MgCd3SSe3 (No. 8), (010) surface, film 10.6 angstroms in thickness / GGA-PBEsol / γ_surf: 0.35 J m-2